[r2SCAN meta-GGA] Th_Ir substitutional defect at the Σ5(310)[001] STGB in fcc Ir, 44-site bicrystal (narrowest width 3.9 Å, GBs 14 Å apart) with one Th per 0.23 nm² of GB, stretched normal to the GB plane at 0 K with the lateral cell vectors frozen, strain defined with respect to the clean GB cell's length: most-stretched Ir–Ir bond length at 0% strain = 2.65 Å, maximum void radius under 0% tensile strain, atomic radii not subtracted = 2.2 Å